Calculated properties

SrMgZnGe2 [I-4m2], neutral Mg vacancy, 25-atom cell by r2SCAN meta-GGA -> average displacement of first-nearest-neighbor atoms away from the defect site -0.127 Å, largest host-atom relaxation distance 0.127 Å
UPt(001) slab [#63], d_slab = 6.0 Å by HSE06 hybrid DFT (remark: doubtful) -> work function 3.7 eV
SrReF6(001) slab [#225], d_slab = 13.0 Å by r2SCAN meta-GGA -> conduction band minimum below the vacuum level 3.6 eV
ReOCl4 [#79], neutral missing chlorine atom, 30-atom cell, chemical potentials of the pure elements by BEEF-vdW (remark: doubtful: it includes the strain energy of another functional's geometry) -> energy of formation 1.5 eV
Ni3In4 [C2/m], (001) surface, 14.7 Å film by r2SCAN meta-GGA -> work function 4.2 eV
YRh2Zn4(100) slab [#136], d_slab = 14.7 Å by r2SCAN meta-GGA -> surface energy 1.6 J/m²
Rh8Pt3 [C2/m] by HSE06 hybrid DFT -> near-Fermi-level density of states (DOS, window half-width ≈ 0.4 eV) 1.043 states/eV per atom
Zn3Al2Te6 [R3], neutral Al-on-Zn antisite, 33-atom cell, from the pure elements by DFT (PBEsol) -> energy of formation 1.0 eV
Cd2HgZn3S6 [P3m1], Cu substituting for Zn (site 1 of 3), 1 in 12 by DFT-LDA (remark: doubtful) -> M_tot per cell 0.470 μB, largest atomic spin magnetic moment 0.136 μB
thiospinel Lu2FeS4, gold substituting for iron, substituted fraction x = 1/4 by DFT (PBEsol) -> near-Fermi-level density of states (DOS, window half-width ≈ 0.4 eV) 0.375 states/eV per atom, spin polarization near the Fermi level -87.87 %, M_tot per cell 13 μB, largest atomic spin magnetic moment 3.355 μB
ordered Cd0.5Zn0.5S(110) slab [#31], d_slab = 13.7 Å by HSE06 hybrid DFT -> mean distance to the closest neighbouring atom 2.358 Å, height difference between the highest and lowest nuclei in the film 12.00 Å, minimum distance between any two atoms 2.217 Å
Ga4BAs3Sb2(11-20) slab [#160], d_slab = 4.0 Å by HISS -> calculated band gap 2.2 eV
CsCdAs, (100) thin film, ~9 Å thick, indexed on the ordered crystal's axes, outermost As replaced by P by r2SCAN meta-GGA -> ionization energy 2.9 eV
Ti2PtAl3 [P63/mmc], neutral Ti-on-Al antisite, 36-atom cell by r2SCAN meta-GGA -> near-Fermi-level density of states (DOS, window half-width ≈ 0.4 eV) 0.569 states/eV per atom, spin polarization near the Fermi level -13.47 %, largest atomic spin magnetic moment 1.027 μB
AgAuTe [#12] by PET-OMat-S (machine-learned potential) (remark: doubtful: it relaxed to a cell whose proportions differ from the given one's by over 8%) -> V/N 26 Å³ per atom
LaBiIn2O6 [#31] by r2SCAN meta-GGA -> calculated band gap 3.3 eV
Sr2InSbO6 [#14], neutral antisite strontium on the antimony sublattice, 40-atom cell, chemical potentials of the pure elements by DFT (PBEsol) (remark: doubtful) -> energy of formation 5.1 eV
HfPdIn2 [#123] by DFT (PBEsol) -> near-Fermi-level density of states (DOS, window half-width ≈ 0.4 eV) 0.417 states/eV per atom
MgCd6HgTe8 [P1], neutral Te vacancy (site 7 of 8), 32-atom cell by HSE06 hybrid DFT -> calculated widest DOS gap near the Fermi level EF 1.473 eV, calculated HOMO-LUMO energy gap ΔEHL 1.473 eV
tetragonal diruthenium trisilicide [#116] by r2SCAN meta-GGA -> formation enthalpy -0.6 eV atom⁻¹
ordered LaCoGe0.5Si0.5 [#99] by r2SCAN meta-GGA -> a-axis lattice constant 4.146 Å, unit-cell parameter c 7.131 Å, mass density 6.726 g cm⁻³, mean distance to the closest neighbouring atom 2.575 Å, mean La–neighbor distance (8 nearest neighbors) 3.053 Å
ScAlGe(100) slab [#63], d_slab = 7.9 Å by DFT (PBEsol) -> near-Fermi-level density of states (DOS, window half-width ≈ 0.2 eV) 0.487 states/eV per atom
MgIr4(110) slab [#87], d_slab = 4.3 Å by OFR2 -> near-Fermi-level density of states (DOS, window half-width ≈ 0.2 eV) 1.040 states/eV per atom
Be8Se7O [#156] by DD-RSH-CAM -> optical transition energy (median) 7.983 eV
Sc2ZrCo3(101) slab [#123], d_slab = 11.8 Å by SevenNet-0 (machine-learned potential) -> surface energy 1.8 J/m²
NaBa3NbO6 [R-3c], neutral Ba interstitial, 44-atom cell by r2SCAN meta-GGA -> largest host-atom relaxation distance 0.876 Å
Ti2Co3Al2 [R3m] by HSEsol -> near-Fermi-level density of states (DOS, window half-width ≈ 0.2 eV) 0.473 states/eV per atom, spin polarization near the Fermi level 27.76 %, largest atomic spin magnetic moment 2.031 μB
potassium tetrafluoropalladate(II) (K2PdF4) [#12] by MS1 -> calculated min. direct gap 2.716 eV
hexagonal close-packed nickel by PBEsol+DMFT -> maximum dynamically screened moment of a d shell in the paramagnetic state 0.328 μB, largest instantaneous d-shell moment m_inst 1.040 μB, quasi-particle mass in units of the bare band mass 2.269
ZrPtSi [#186] by DFT (PBEsol) -> near-Fermi-level density of states (DOS, window half-width ≈ 0.4 eV) 0.271 states/eV per atom
LaAu2(110) slab [#74], d_slab = 5.9 Å by DFT (PBEsol) -> near-Fermi-level density of states (DOS, window half-width ≈ 0.2 eV) 0.801 states/eV per atom
Sc4Pd2AuGa [R-3m] by PET-OMat-S (machine-learned potential) -> lowest optical phonon frequency at Γ (imaginary shown as negative) 36.19 cm^-1